Task: estimate the hybrid DFT (HSE06) result for NbV$_3$O$_{10}$ (space group P-4m2).
Answer: theoretical band gap E$_g$ 2.61 eV

Q: What does DFT (r2SCAN) give for HgP (space group C2/m)?
A: The theoretical band gap E$_g$ is 0.50 eV.